DFT results

[GGA-PBEsol] FeCoNi3 (space group Cmcm), (001) surface, 13.9 Å film: total magnetic moment per atom = 1.3 Bohr magnetons per atom